Calculations on the (010) surface of MgCu2SiSe3Te (Cm) (16.3 Å film) with DFT-LDA yield a calculated energy gap of 1.12 eV.
With r²SCAN+rVV10, we obtain for the v_I⁰ defect in K₂LaO₆I (Fm3̄m, No. 225) (periodic cell with 40 atoms) a calculated widest gap in the density of states around EF of 2.306 eV and a calculated energy gap between occupied and unoccupied states of 0.000 eV.
Calculations on the v_Au⁰ defect in AuNbS₃ (Cmcm, No. 63) (periodic cell with 30 atoms) with HSE yield an electronic DOS in a window of about ±0.4 eV centered on the Fermi energy of 0.158 states/eV per atom.
With r²SCAN, we obtain for the v_In⁰ defect (4-fold site) in In₂Ga₄N₅As (P3, No. 143) (36-atom host supercell, chemical potentials taken from the elemental phases) a formation energy of 6.19 eV.
Calculations on the Sn_Se defect (site 2 of 2) in 4Hb-tantalum diselenide (1-in-24 replacement) with r²SCAN+D3(BJ) yield an energy of substitution of 2.72 eV.
With SevenNet-0 (machine-learned potential), we obtain for Sc₅PdNi₄ (P4/mmm, No. 123) a K0 of 107 GPa.
Calculations on the (001) facet of Sc₆Ag₅Sn (Immm, No. 71) (t_film = 21.7 Å) with rev-vdW-DF2 yield a vacuum work function of 3.80 eV.
With r²SCAN, we obtain for the (112̄0) facet of ZrAuGa (P6̄m2, No. 187) (t_film = 6.5 Å) an avg. NN distance rNN of 2.664 Å, a film thickness (nucleus to nucleus) of 4.848 Å and a shortest interatomic distance of 2.555 Å.